Computed values

When the etch step F2(g) → F (on a further Ge) + F (on the site's neighbour Ge and a further Si), with the surface's Ge-Si parted (the first reaction of F2 near the Ge-Ge back bond of (*Ge)(*Si)(*SiF)GeF) on F-terminated Si0.5Ge0.5(100)-(2×1) with one F per dimer atom (near the site: one Ge that starts bonded to Si at 2.37, Ge at 2.43, Ge at 2.45 and Ge at 2.45 Å, 1.22 nm² cell) is calculated with r²SCAN+rVV10 (remark: one random arrangement of the alloy), the vibrational zero-point correction to ΔE_ads of the unreacted molecule is 0.03 eV and the zero-point vibrational energy (ZPVE) contribution to the reaction energy from isolated reactants to product is 0.04 eV.
We ran r²SCAN+rVV10 on the ligand transfer Cl* + Zn(CH3)2 → CH3* + ZnCl(CH3), which hands CH3 to a top Mg atom (originally bonded to 5 Cl) on (10-14) surface of MgCl2 (1.56 nm² surface cell) and found that its change in zero-point energy on adsorption, before reaction is 0.05 eV and its zero-point energy correction to the reaction energy, from separated reactants to separated products is -0.01 eV.
When the reaction O-H* + Ga(NMe2)3 → O-Ga(NMe2)2* + HNMe2 (first ligand exchange) on hydroxylated rutile SnO2 (110) surface with terminal and bridging OH densities of 4.7 and 4.7 nm⁻² respectively (1.29 nm² surface cell) is calculated with r²SCAN+rVV10 (remark: charge probably enters the slab's conduction band, so it's sensitive to the k-mesh and method; sensitive to the slab's thickness), the zero-point vibrational contribution to ΔE_ads in the pre-reaction state is 0.00 eV.
We ran r²SCAN+rVV10 on the reaction RuCp2 → C10H9Ru* + H* (dissociative adsorption) on Ir(111) clean surface (1.02 nm² surface cell) and found that its zero-point vibrational contribution to ΔE_ads in the pre-reaction state is -0.01 eV and its zero-point correction to ΔE_rxn, from the separated reactants to the product is -0.18 eV.
When the etch step (*Si)2(*SiH)Si(OH) + HBr(g) → (*Si)2SiBr(OH) + *SiH2 (HBr breaking the Si-Si dimer bond) on Si(100)-(2×1) with one OH and one H on each dimer, all OH on the same side of the dimer row (1.18 nm² surface cell) is calculated with r²SCAN+rVV10 (remark: a proton is already shared or passed in the adsorbed state; the surface is metastable, as it has a lower form), the change in zero-point energy on adsorption, before reaction is 0.05 eV.
We ran r²SCAN+rVV10 on the ligand transfer F* + AlCl(CH3)2 → Cl* + AlF(CH3)2, which hands Cl to a top Sc atom (originally bonded to 5 F; already with 2 Cl in place of as many F) on fivefold site of ScF3(100) (1.62 nm² surface cell) and found that its change in zero-point energy on adsorption, before reaction is 0.07 eV.
When the ligand transfer F* + BCl3 → Cl* + BFCl2, which hands Cl to the added Al atom (originally bonded to 5 F; already with 1 Cl in place of as many F) on α-AlF3 (01-12) surface with one additional AlF3 unit on it (1.92 nm² surface cell) is calculated with r²SCAN+rVV10, the change in zero-point energy on adsorption, before reaction is 0.03 eV and the zero-point energy correction to the reaction energy, from separated reactants to separated products is 0.00 eV.
We ran r²SCAN+rVV10 on the etch step *ZrF4 + HCl(g) → *ZrF4-Cl + H (on 1 O), where Cl is shared with Zr (HCl splitting its H-Cl bond) on fluorinated monoclinic-phase ZrO2(-111), surface F density 18.0 nm⁻² (initial-state d(Zr–O) = 1.97, 1.99, 2.24 Å, d(Zr–F) = 2.02, 2.07, 2.16, 2.36 Å, 1.33 nm² surface cell) (remark: the surface is metastable, as it has a lower form) and found that its vibrational zero-point correction to ΔE_ads of the unreacted molecule is 0.06 eV.
We ran r²SCAN+rVV10 on the reaction N2H4(g) + H* → N2H3* + H2(g) (exchange with a surface group; the molecule's H atom bonds to the surface group's H atom, and the rest of the molecule stays on the surface) at a surface Al atom on AlN(0001) under H coverage (0.75 ML H (per top-layer atom), cell area 1.00 nm²) (remark: includes a rearrangement of the surface) and found that its ΔZPE_ads (pre-reaction state) is 0.13 eV.
When the ligand transfer Cl* + Htfac → tfac* + HCl (tfac = trifluoroacetylacetonate), which hands tfac to a top Cu atom (originally bonded to 3 Cl) on (110) surface of CuCl (1.60 nm² surface cell) is calculated with r²SCAN+rVV10 (remark: the whole slab distorted, so it may not be the real surface), the change in zero-point energy on adsorption, before reaction is 0.01 eV and the zero-point energy correction to the reaction energy, from separated reactants to separated products is -0.16 eV.
We ran r²SCAN+rVV10 on the etch step HF(g) → F (on 1 Y) + H (on 1 O) (HF splitting its H-F bond, starting over Y and O) on surface-fluorinated bixbyite Y2O3(111) (F coverage: 9.3 atoms/nm²) (1.94 nm² surface cell) (remark: the surface has many forms, and lower ones may exist) and found that its change in zero-point energy on adsorption, before reaction is 0.07 eV and its change in zero-point energy from the separated reactants to the product is 0.10 eV.
We ran r²SCAN+rVV10 on the reaction O-H* + Nb(NtBu)(NEt2)3 → O-Nb(NtBu)(NEt2)2* + HNEt2 (first ligand exchange) on SiO2(101) (α-cristobalite, 4.9 single silanols/nm²) (1.63 nm² supercell) and found that its ΔZPE_ads (pre-reaction state) is 0.02 eV and its zero-point energy correction to the reaction energy (separated reactants to separated products) is 0.03 eV.
When the reaction B2H6(g) → BH3* + BH3(g) (dissociative adsorption; one BH3 stays on the Ge atom) at the two atoms of one dimer (bare Ge and bare Sn) on 2×1-reconstructed Ge(001), otherwise H-terminated (2.56 nm² surface cell) is calculated with r²SCAN+rVV10, the zero-point vibrational contribution to ΔE_ads in the pre-reaction state is 0.03 eV and the zero-point energy correction to the reaction energy from the separated reactants to the separated products is -0.21 eV.
We ran r²SCAN+rVV10 on the etch step *HfBr + HBr(g) → *HfBr-Br + H (on 1 O), where Br is shared with Hf (HBr splitting its H-Br bond; once the site has reacted with 1 HBr) on bare monoclinic HfO2(001) (1.06 nm² cell) (remark: the surface is metastable, as it has a lower form) and found that its change in zero-point energy on adsorption, before reaction is 0.05 eV and its change in zero-point energy from the separated reactants to the product is 0.17 eV.
We ran r²SCAN+rVV10 on the reaction N-H* + Ta(NMe2)5 → N-Ta(NMe2)4* + HNMe2 (first ligand exchange) on NH-terminated TiN(111) with NH at every N site of the next layer (0.93 nm² surface cell) and found that its zero-point vibrational contribution to ΔE_ads in the pre-reaction state is 0.00 eV and its zero-point energy correction to the reaction energy from the separated reactants to the separated products is 0.04 eV.
When the etch step *Zr + *NH2 + HCl(g) → *Zr-Cl + NH3(g) (HCl turning NH2 into NH3; once the site has reacted with 2 HCl) on pristine ZrN(100) surface (1.36 nm² surface cell) is calculated with r²SCAN+rVV10, the change in zero-point energy on adsorption, before reaction is -0.01 eV and the zero-point energy correction to the reaction energy, from separated reactants to separated products is 0.05 eV.
When the reaction Ti(NMe2)4 → Ti(NMe2)3* + NMe2* (dissociative adsorption) on Cu(110) clean surface (1.08 nm² surface cell) is calculated with r²SCAN+rVV10, the zero-point vibrational contribution to ΔE_ads in the pre-reaction state is 0.00 eV and the zero-point correction to ΔE_rxn, from the separated reactants to the product is -0.01 eV.
We ran r²SCAN+rVV10 on the reaction AlMe3 → AlMe2* + Me* (dissociative adsorption) on bare β-Si3N4(0001) (1.50 nm² cell) and found that its ΔZPE_ads (pre-reaction state) is 0.09 eV.
We ran r²SCAN+rVV10 on the ligand transfer F* + CCl4 → Cl* + CFCl3, which hands Cl to a top In atom (originally bonded to 6 F) on (01-12) surface of InF3 (1.17 nm² surface cell) and found that its change in zero-point energy on adsorption, before reaction is 0.02 eV and its zero-point energy correction to the reaction energy, from separated reactants to separated products is 0.02 eV.
When the etch step *AlF + *O + HF(g) → *AlF-F + *O-H (HF splitting its H-F bond) on fluorinated (0001) surface of α-Al2O3, with terminal and bridging F at 5.1 and 5.1 nm⁻² respectively (at a site with one Al that starts bonded to O at 1.78, O at 1.80, O at 1.88, O at 1.92, O at 1.97 and F at 1.89 Å, 1.37 nm² cell) is calculated with r²SCAN+rVV10, the vibrational zero-point correction to ΔE_ads of the unreacted molecule is 0.07 eV.
We ran r²SCAN+rVV10 on the ligand transfer Cl* + Al(CH3)3 → CH3* + AlCl(CH3)2, which hands CH3 to a top Ga atom (originally bonded to 3 N and 2 Cl) on GaN(0001) with 0.75 ML Cl (relative to top-layer Ga) (1.05 nm² surface cell) (remark: the polar slab has an unscreened field) and found that its change in zero-point energy on adsorption, before reaction is 0.1 eV.
We ran r²SCAN+rVV10 on the ligand transfer F* + HCl → Cl* + HF, which hands Cl to a top Sn atom (originally bonded to 6 F) on (001) surface of SnF4 (1.65 nm² surface cell) and found that its change in zero-point energy on adsorption, before reaction is 0.05 eV and its zero-point energy correction to the reaction energy, from separated reactants to separated products is 0.04 eV.
We ran r²SCAN+rVV10 on the reaction O-InEt2* + H2O → O-InEt(OH)* + C2H6 (co-reactant's ligand exchange; following O-H* + InEt3 → O-InEt2* + C2H6; the grafted In is bonded to one O and two OH of the surface) on hydroxylated (010) surface of β-Ga2O3 with terminal and bridging OH densities of 5.8 and 5.8 nm⁻², respectively (1.37 nm² surface cell) and found that its zero-point vibrational contribution to ΔE_ads in the pre-reaction state is 0.14 eV and its zero-point energy correction to the reaction energy from the separated reactants to the separated products is 0.09 eV.
When the etch step (*Ge)3GeF + NH3(g) → (*Ge)3Ge(NH2) + HF(g) (NH3 replacing F) on Ge(111) with a full layer of F, one on each top Ge atom (1.25 nm² surface cell) is calculated with r²SCAN+rVV10, the change in zero-point energy on adsorption, before reaction is 0.14 eV and the zero-point energy correction to the reaction energy, from separated reactants to separated products is -0.05 eV.
We ran r²SCAN+rVV10 on the reaction SiH2Cl2(g) → SiHCl2* + H* (dissociative adsorption; SiHCl2 goes to the Sb atom and H to the Si atom) at the two atoms of one dimer (bare Si and bare Sb) on clean Si(001)-2×1 (2.36 nm² cell) (remark: a bare dimer is flat rather than buckled in some state) and found that its zero-point vibrational contribution to ΔE_ads in the pre-reaction state is 0.01 eV.
When the reaction H2O → OH* + H* (dissociative adsorption) on pristine MgO(100) surface (1.41 nm² surface cell) is calculated with r²SCAN+rVV10, the zero-point vibrational contribution to ΔE_ads in the pre-reaction state is 0.09 eV.